Computed values

When a neutral Cl vacancy (site 3 of 3) in Hg₂InAlCl₄ (space group Cm) (32-site supercell) is calculated with r²SCAN, the average outward displacement of the defect's nearest neighbors is -0.306 Å and the greatest distance moved by any host atom is 1.503 Å.
When LiLa2CuO2S2 (space group P-4m2) is calculated with r²SCAN, the unit-cell edge length a is 3.995 Å and the lattice constant c is 8.557 Å.
We ran PET-OMAD-S (machine-learned potential) on MgCdSSe (space group P4/mmm) and found that its V/N is 20.2 Å3/atom.
We ran HSE on the LaPdBi₂ (101) surface (space group P4/nmm) (8.4 Å slab) and found that its calculated electronic band gap is 0.00 eV.